Simulation summary

| Formula | Symmetry | Method | Result |
|---|---|---|---|
| orthorhombic Cs₂NiFeO₄ | P222₁ | r²SCAN+U | D_calc 5.10 g/cm^3; energy relative to the most stable decomposition products 37 meV atom⁻¹ |
| cubic ScNi₃B | Pm3̄m | r²SCAN | D_calc 6.59 g/cm^3; E_coh 5.24 eV/atom; N(E_F) 0.73 per eV per atom |